Task: estimate the CCSD(T)//ωB97X-D3(BJ) result for the gas-phase DI process e⁻ + Rh(CO)(PH3) → 2e⁻ + Rh(CO)⁺ + PH3 (remark: not checked against measurements).
Answer: 0 K thermochemical threshold energy 9.32 eV

Task: estimate the ωB97M-V//PBE0-D3(BJ) result for the gas-phase reaction Rh(thd)(CO)2 → Rh(thd)(CO) + CO (thd: 2,2,6,6-tetramethyl-3,5-heptanedionato) (remark: not checked against measurements).
Answer: bond-breaking enthalpy at 298 K 199.5 kJ mol⁻¹, Gibbs energy change on reaction at 298 K and 1 bar 151 kJ mol⁻¹, Gibbs energy change on reaction at 500 K and 1 bar 117 kJ mol⁻¹ and Gibbs energy change on reaction at 700 K and 1 bar 83 kJ mol⁻¹

Task: estimate the scalar-relativistic MP2 result for the C–Mo pair (neutral atoms, isolated) (different orbitals for different spins, lowest state found) (remark: unlike r2SCAN's).
Answer: net unpaired electron count at an internuclear distance of 0.7 Å 0.00 and net unpaired electron count at an internuclear distance of 0.9 Å 4

Q: What does r2SCAN give for a C dangling bond (backed by three Si, a C adatom over a second-layer C) near the interface of SiO2 on the polar faces of 4H-SiC (model 2) (depth 0.4 Å in a-SiO2 from interface 1, on Si-face 4H-SiC (0001)) (remark: one site in one model; one charge is only metastable; the same calculation in HSE06 missed its lab check)?
A: The trap energy ET − EV for the 0/-1 transition, with EV of 4H-SiC is 2.94 eV.

Q: What does r2SCAN give for B2 AgCd (remark: not checked against measurements; the lattice has imaginary phonons at 295 K in one or more functionals)?
A: The Fermi surface area (both spin channels included) is 33.6 Å⁻², the average Fermi velocity is 16.0 ×10⁵ m/s and the g(EF), electronic density of states per atom at the Fermi level is 0.247 states/(eV atom).

Q: What does r2SCAN+rVV10 give for the reaction [C5H8O2]H* + RuO4 → [C5H8O2]ORuO2(OH)* at a full inhibitor layer of pivalic acid (bound by tBuCOOH + NH2* → C5H9O2* + NH3; 3.4 per nm²), less one molecule per cell, on amorphous Si3N4 surface with 4.3 NH2 nm⁻² and 4.3 NH nm⁻² (A = 1.16 nm² per cell) (remark: not checked against measurements; its edge-sharing tetrahedra may be unusually reactive; one patch of a glass that a learned potential made; the slab has a lower form)?
A: The reaction energy to the adsorbed products, relative to the separated reactants is -1.39 eV.

Q: What does ωB97M(2)//PBE0-D3(BJ) give for the gas-phase reaction MgCp(tBu) → MgCp + tBu (remark: not checked against measurements)?
A: The bond-breaking enthalpy at 298 K is 204.1 kJ mol⁻¹.

Q: What does r2SCAN ΔSCF give for an N atom (bonded to 6 Ta at 2.12 to 2.40 Å; 2.2 Å into the electrode from the electrode's outer plane) in a stack of monoclinic HfO2(001) film with TaN(001) top and bottom electrodes (remark: atoms' shifts narrowly missed their lab check; one small model of the interface; the stack has a lower, rebuilt form)?
A: The BE(N 1s) from the Fermi level after calibration against a single measured line is 398.06 eV and the N 1s core-level shift relative to the mean binding energy inside the electrode is 0.35 eV.